Computed values

Q: What does rev-vdW-DF2 give for GeGaSbTe4 in R3m (remark: doubtful)?
A: The density of states within about 0.2 eV of the Fermi level is 0.654 states/eV per atom.

Q: What does MACE-MPA-0 (machine-learned potential) give for NaAg2 in Fd-3m (remark: without LO-TO splitting)?
A: The highest zone-center phonon frequency is 180 cm-1.

Q: What does r²SCAN give for CuPd2AuSn2 in P-3m1?
A: The density of states within about 0.2 eV of the Fermi level is 0.264 states/eV per atom.

Q: What does PBE0 give for Li2ZnTiH8 in P-1 (uniaxial [001] strain of +1.5%)?
A: The calculated band gap is 3.11 eV.

Task: estimate the WC+SOC result for Au3In in Pm-3m.
Answer: density of states within about 0.2 eV of the Fermi level 0.321 states/eV per atom and mean Fermi velocity 11.44 10⁵ m/s

Task: estimate the r²SCAN result for YTaO4 (yttrium tantalate) in P-4m2.
Answer: hole mass (harmonic mean over directions) 1.411 m_e

Q: What does SevenNet-l3i5 (machine-learned potential) give for KBiF4 in Cmmm?
A: The volume is 21.2 Å³/atom.

Q: What does MACE-MPA-0 (machine-learned potential) give for Ba2LaCu2BiO7 in Pmm2?
A: The shear modulus (Hill average) is 46.11 GPa, the Young's modulus (Hill average) is 119.0 GPa, the Poisson's ratio (Hill average) is 0.290, the longitudinal speed of sound in a polycrystal is 4.713 km/s, the transverse speed of sound in a polycrystal is 2.563 km/s and the elastic Debye temperature is 340.1 K.

Task: estimate the r²SCAN result for Zn2HfSnO6 in R3 (remark: doubtful: it includes the strain energy of another functional's geometry).
Answer: formation energy -2.36 eV/atom

Q: What does PBE give for rhombohedral GaLaO3 in R-3c (+2.4% biaxial strain in (0001), no Poisson relaxation)?
A: The lowest optical phonon at the zone centre (negative if imaginary) is 41.60 cm⁻¹.

Q: What does vdW-DF-C09 give for Ba2NbPbO6 in P4/mmm (constrained to the Sr2NbPbO6 lattice)?
A: The density of states within about 0.2 eV of the Fermi level is 0.083 states/eV per atom.

Task: estimate the r²SCAN result for SrCuSb in P63/mmc.
Answer: volume 26.2 Å³/atom

Task: estimate the LAK result for Mg2TiGeO6 in R3.
Answer: formation energy -2.83 eV/atom

Q: What does AM05 give for Sr2FeBiO6 in Fm-3m (remark: not the ground state)?
A: The net magnetic moment is 0.29 μB/atom.

Task: estimate the PET-OMat-S (machine-learned potential) result for double perovskite Ba2LaIrO6 in R-3 ((0001)-plane biaxial strain: -2.4%).
Answer: volume 16.0 Å³/atom

Task: estimate the PBE result for VN (vanadium mononitride) in P-6m2 (constrained to the TaN lattice) (remark: doubtful).
Answer: density of states within about 0.2 eV of the Fermi level 0.194 states/eV per atom

Q: What does PET-OMat-S (machine-learned potential) give for CsRbSn2Cl6 in P4/mmm?
A: The lowest optical phonon at the zone centre (negative if imaginary) is -35.54 cm⁻¹.

Task: estimate the r²SCAN result for Ca4AsBiO in I4mm.
Answer: formation energy -1.84 eV/atom

Q: What does MACE-MPA-0 (machine-learned potential) give for Ca4SnAs in I4mm?
A: The bulk modulus is 36 GPa.

Task: estimate the r²SCAN result for wurtzite GaP in P63mc.
Answer: formation energy -0.51 eV/atom
In experiments on GaP (F-43m), the formation enthalpy is -101 kJ/mol, or -0.523 eV/atom.

Q: What does LDA give for Zn6Te5Se in P31m?
A: The mean electron effective mass is 0.09 m_e.

Q: What does PBE give for MgLu4Pd2Zn in R-3m (+2.4% biaxial strain in the (0001) plane)?
A: The strain normal to the (0001) plane is -1.877 %.

Q: What does PBEsol give for sphalerite-type cadmium selenide ((001)-plane biaxial strain: -1%) (remark: without LO-TO splitting)?
A: The highest zone-center phonon frequency is 171 cm-1.
As measured, unstrained CdSe (zincblende, F-43m) has a zone-centre TO phonon of 169 cm⁻¹ (300 K).

Q: What does PBEsol give for LiInO2 (lithium indium oxide) in R-3m?
A: The lattice constant a is 3.176 Å, the lattice constant c is 14.96 Å, the density is 5.865 g/cm³ and the mean distance to the nearest neighbour is 2.206 Å.

Task: estimate the PBE result for rocksalt tin(II) telluride in Fm-3m.
Answer: density 6.254 g/cm³, mean distance to the nearest neighbour 3.198 Å, lattice constant a 6.396 Å and mean distance from the Te site to its 6 nearest neighbours 3.198 Å
In experiments on it, the density is 6.478 g/cm³ and a = 6.29 Å (β, cubic).

Q: What does EAM (force field) give for Pt2Cu3Al5 in P4/mmm ((001)-plane biaxial strain: -1.5%) (remark: doubtful: it relaxed to a cell whose proportions differ from the given one's by over 8%)?
A: The energy relative to the unstrained cell is 2.042 meV/atom and the mean in-plane stress, positive in tension is -1.372 GPa.

Q: What does PBE give for Cd6SSe4Te in P3m1?
A: The lattice constant a is 4.399 Å, the lattice constant c is 21.58 Å, the density is 5.280 g/cm³ and the mean distance to the nearest neighbour is 2.670 Å.

Task: estimate the PBEsol+SOC result for KNa4CuSb2 in R-3m (remark: doubtful: it includes the strain energy of another functional's geometry).
Answer: formation energy -0.33 eV/atom

Q: What does PET-MAD-S 1.6 (machine-learned potential) give for InGaN2 in P3m1?
A: The volume is 13.4 Å³/atom.

Q: What does LDA give for simple cubic Bi in Pm-3m?
A: The elastic constant C44 is 5.80 GPa and the Poisson's ratio (Hill average) is 0.345.
Experimentally, Bi (α-As type, R-3m) has a Poisson's ratio of 0.33.

Q: What does LDA give for InAlGa2As2P2 in Pm?
A: The formation energy is -0.35 eV/atom.

Q: What does TPSS give for ZrN in Fm-3m (on the lattice of NbN) (remark: without LO-TO splitting)?
A: The highest zone-center phonon frequency is 608 cm-1.